BeMnO2 (I-42d), at the lattice parameters of BeCdO2
functional: GGA-PBEsol
bulk modulus: 108 GPa

Ag2MnSeO6 (R3)
functional: SevenNet-0+D3(BJ) (machine-learned potential)
bulk modulus: 98 GPa

V2MoSi2 (P4/mbm)
functional: r²SCAN
bulk modulus: 213 GPa

Ga2Al2B3N7 (Imm2)
functional: GGA-PBEsol
bulk modulus: 255 GPa

Ti4FePd3 (P4/mmm)
functional: SevenNet-0 (machine-learned potential)
bulk modulus: 158 GPa

WOF4 (tungsten oxytetrafluoride) (C2/c)
functional: r2SCAN+rVV10
bulk modulus: 16 GPa

PdAuIn2 (P-3m1)
functional: r²SCAN
bulk modulus: 95 GPa

CaSn2Te3 (Immm)
functional: MACE-MPA-0 (machine-learned potential)
bulk modulus: 37 GPa

ZrAl6 (C2/m)
functional: PET-OMAD-S (machine-learned potential)
remark: doubtful: the cell is unstable against strain in DFT
bulk modulus: 70 GPa

Fe2Ni9Pb (P4/mmm), on the lattice of Fe2Ni9Ge
functional: MACE-MPA-0 (machine-learned potential)
bulk modulus: 259 GPa

ErFeGa5 (P4/mmm)
functional: PET-OMat-S (machine-learned potential)
bulk modulus: 85 GPa

CaNiBr6 (R-3)
functional: r²SCAN
bulk modulus: 27 GPa

In4N2AsSb (Pmm2)
functional: r²SCAN
bulk modulus: 78 GPa

Ca3HgO (Pm-3m), at the lattice parameters of Ca3ZnO
functional: PET-OMat-S (machine-learned potential)
bulk modulus: 53 GPa

SrPdS (I41md)
functional: PET-OMat-S (machine-learned potential)
bulk modulus: 69 GPa

MgYAg2 (P63/mmc)
functional: MACE-MPA-0 (machine-learned potential)
bulk modulus: 64 GPa

W2SSe3 (P3m1)
functional: r2SCAN+D3(BJ)
bulk modulus: 56 GPa

Zr2MnSi2 (C2/m)
functional: MACE-MPA-0 (machine-learned potential)
bulk modulus: 131 GPa

YLuIn2Al4 (P4/mmm)
functional: GGA-PBEsol
bulk modulus: 75 GPa

KHgCl3 (Pm-3m)
functional: DFT-LDA
bulk modulus: 39 GPa

Rb2PtC6N6 (P-31m)
functional: r²SCAN
bulk modulus: 15 GPa

Nb4ZnC2As (P-6m2)
functional: MACE-MPA-0 (machine-learned potential)
bulk modulus: 173 GPa

Ti5Pt3 (P-4m2)
functional: EAM (force field)
bulk modulus: 153 GPa

Ag7Cd (Fm-3m), on the lattice of Ag7In
functional: GGA-PBEsol
bulk modulus: 106 GPa